Calculated properties

We ran PBEsol ΔSCF on HSE06 geometries on a Si atom (bonded to 1 O at 1.66 Å and 3 Si at 2.34 to 2.39 Å; 2.4 Å from the defect's centre; 3.5 Å into the Si from the interface) at a Si vacancy (charge +2; 2.1 Å into the Si from the interface) in a stack of SiO₂/Si(001) at 1.5% biaxial tensile strain (remark: atoms' shifts narrowly missed their lab check; one small model of the interface; atoms move off their sites; the frozen core made Si's shifts 12% too large in test molecules) and found that its binding-energy shift of the Si 2p photoemission line from its mean position in the defect-free Si interior is 1.33 eV, its initial-state (IS) core-level shift ΔE_IS of Si 2p, with the mean binding energy inside the defect-free silicon taken as zero is 1.19 eV and its final-state contribution to the Si 2p core-level shift relative to the mean line inside defect-free Si is 0.14 eV.
We ran HSE06 ΔSCF on a Si atom (bonded to 3 O at 1.64 to 1.66 Å and 1 Si at 2.59 Å; 1.9 Å from the defect's centre; 2.1 Å into the amorphous SiO2 from the interface at the Si face (0001) of 4H-SiC) at an O vacancy with added F (charge -1; 0.8 Å into the amorphous SiO2 from the interface at the Si face (0001) of 4H-SiC) in a stack of SiO₂ on the {0001} faces of 4H-SiC (remark: atoms' shifts narrowly missed their lab check; one small model of the interface; the passivant doesn't stay bonded at the defect; the frozen core made Si's shifts 12% too large in test molecules) and found that its Si 2p CLS vs. the same atom with the defect absent is -1.32 eV.
When a Si atom (bonded to 3 O at 1.63 to 1.64 Å and 1 N at 1.72 Å; bonded to the added O; 2.7 Å into the amorphous Si4O5N2 from the interface) at an N dangling bond (backed by two Si) with O in place of the N (charge 0; 3.6 Å into the amorphous Si4O5N2 from the interface) in a stack of Si₄O₅N₂ film on the Si(001) substrate is calculated with PBEsol ΔSCF on HSE06 geometries (remark: atoms' shifts narrowly missed their lab check; one small model of the interface; the frozen core made Si's shifts 12% too large in test molecules; includes this model's interface dipole), the binding-energy shift of the Si 2p photoemission line from its mean position in the defect-free Si interior is 3.12 eV, the initial-state (IS) core-level shift ΔE_IS of Si 2p, with the mean binding energy inside the defect-free silicon taken as zero is 1.33 eV and the final-state contribution to the Si 2p core-level shift relative to the mean line inside defect-free Si is 1.79 eV.
We ran r2SCAN ΔSCF on HSE06 geometries on a Si atom (bonded to 1 F at 1.67 Å and 2 O at 1.70 to 1.86 Å; bonded to the added F; 1.8 Å into the amorphous SiO2 from the interface) at an O vacancy with added 2 F (charge -2; 0.2 Å into the amorphous SiO2 from the interface) in a stack of interface model of monoclinic HfO₂(001) on a-SiO₂ (remark: atoms' shifts narrowly missed their lab check; one small model of the interface; atoms move off their sites; the frozen core made Si's shifts 12% too large in test molecules) and found that its Si 2p CLS vs. the same atom with the defect absent is -3.07 eV.
When a Si atom (bonded to 3 Si at 2.36 to 2.39 Å and 1 Ge at 2.48 Å; 3.7 Å from the defect's centre; 7.4 Å into the Si0.75Ge0.25 from the Si0.75Ge0.25/SiO2 interface at the channel's upper face) at a Si vacancy (charge -1; spin moment 1 μB; 7.3 Å into the Si0.75Ge0.25 from the Si0.75Ge0.25/SiO2 interface at the channel's upper face) in a stack of HfO2/SiO2 on Si0.75Ge0.25(001) strained to Si is calculated with HSE06 ΔSCF (remark: atoms' shifts narrowly missed their lab check; one small model of the interface; the alloy is an ordered stand-in; the mean of any spin-split line; the frozen core made Si's shifts 12% too large in test molecules), the Si 2p core-level shift relative to the mean binding energy inside defect-free Si₀.₇₅Ge₀.₂₅ is -0.39 eV.
We ran HSE06 ΔSCF on r2SCAN geometries on Si on C's site next to interstitial F in 4H-SiC [P63mc] (4H polytype, charge +1, on the C site with 4 Si at 1.89 Å, atom: Si with 1 F at 1.64 Å and 3 Si at 2.11 to 2.16 Å, part of the defect) (remark: such values missed their lab check; the frozen core may make Si's shifts 10 to 20% too large) and found that its Si 2p core-level shift with respect to the site-averaged pristine bulk value is -0.97 eV.
When a Si atom (bonded to 1 H at 1.66 Å, 3 Si at 2.32 to 2.33 Å and 1 Ge at 2.57 Å; bonded to the added H; 8.0 Å into the Si0.75Ge0.25 from the other interface) at interstitial H (charge -1; 8.9 Å into the Si0.75Ge0.25 from the interface) in a stack of SiO₂ on Si₀.₇₅Ge₀.₂₅(001) biaxially strained to the Si lattice constant is calculated with PBEsol ΔSCF on HSE06 geometries (remark: atoms' shifts narrowly missed their lab check; one small model of the interface; the alloy is an ordered stand-in; the frozen core made Si's shifts 12% too large in test molecules), the Si 2p core-level shift relative to the mean binding energy inside defect-free Si₀.₇₅Ge₀.₂₅ is -0.43 eV, the initial-state contribution to the Si 2p core-level shift relative to the mean line position inside defect-free Si₀.₇₅Ge₀.₂₅ is -0.47 eV and the screening contribution to the Si 2p core-level shift, referenced to the average inside the Si₀.₇₅Ge₀.₂₅ without the defect is 0.04 eV.
When a Si atom (bonded to 2 Si at 2.41 to 2.47 Å and 1 Ge at 2.58 Å; 1.7 Å from the defect's centre; 0.5 Å into the Si from the interface) at a Si vacancy (charge -2; 0.7 Å into the Si0.5Ge0.5 from the interface) in a stack of pseudomorphic Si₀.₅Ge₀.₅/Si(001) is calculated with PBEsol ΔSCF on HSE06 geometries (remark: atoms' shifts narrowly missed their lab check; one small model of the interface; the frozen core made Si's shifts 12% too large in test molecules), the Si 2p CLS vs. the same atom with the defect absent is -0.14 eV, the Si 2p chemical shift due to initial-state effects, relative to the same atom in the defect-free system is 0.23 eV and the final-state contribution to the Si 2p core-level shift relative to the same atom without the defect is -0.37 eV.